1. RuGaSr₄O₈ (space group Cmmm): DFT-r2SCAN square root of the per-axis mean-square displacement (MSD) of Sr at 298 K 0.079 Å, square root of the per-axis mean-square displacement (MSD) of Ga at 298 K 0.061 Å, square root of the per-axis mean-square displacement (MSD) of Ru at 298 K 0.054 Å, square root of the per-axis mean-square displacement (MSD) of O at 298 K 0.089 Å
2. Li₂Cs₂SiO₄ (space group P1̄), T/K = 300: DFT-r2SCAN frequency at which the normalised accumulated lattice thermal conductivity for 100 nm crystallites reaches 50% 40 cm⁻¹, frequency at which the normalised accumulated lattice thermal conductivity for 100 nm crystallites reaches 90% 313 cm⁻¹